First-principles data

When the gas-phase reaction Cu(nacnac)(py) → Cu(nacnac) + pyridine (nacnac: N,N'-dimethyl-2,4-pentanediiminato, py: pyridine) is calculated with a collision-limit estimate on ωB97M-V//PBE0-D3(BJ) (remark: not checked against measurements), the log10 of an upper bound on the high-pressure rate constant in s⁻¹ (200 °C) is 9.1, the log10 of an upper bound on the high-pressure rate constant in s⁻¹ (300 °C) is 10.7 and the log10 of an upper bound on the high-pressure rate constant in s⁻¹ (400 °C) is 11.9.